Simulation summary

We ran r²SCAN-L on Co7Ag (Fmm2) (remark: doubtful: it includes the strain energy of another functional's geometry) and found that its formation energy from the elements is 0.23 eV atom⁻¹.